Calculated properties

formula; space group; system; theory; remark; Seebeck coefficient at 900 K and a carrier concentration of 1e+18 cm⁻³ [uV/K]; Seebeck coefficient at 900 K and a carrier concentration of 1e+19 cm⁻³ [uV/K]; Seebeck coefficient at 900 K and a carrier concentration of 1e+20 cm⁻³ [uV/K]; Seebeck coefficient at 900 K and a carrier concentration of 1e+21 cm⁻³ [uV/K]
Cu3NbSeS3; R3m; holes; r2SCAN+SOC; -; 748; 550; 354; 172
half-Heusler zirconium nickel tin; -; holes; r2SCAN+SOC; The undoped crystal's own electrons and holes change the coefficient by 10 μV/K or more up to 10¹⁸ per cm³ at 600 K and up to 10²⁰ at 900 K, and the second set's often at heavier doping and lower temperature too. Those values, of which some even have their sign reversed, hang on the gap, and on giving electrons and holes the same relaxation time. HSE06 gives these bands a gap of 0.58 eV; -89; 130; 352; 179
In2SeS; R3m; electrons; HSE06+SOC; -; -107; -318; -268; -121
In₆MoO₁₂; R3̄; holes; r2SCAN+SOC; The holes are so heavy that they may hop rather than move in bands, which the calculation assumes; 902; 703; 505; 310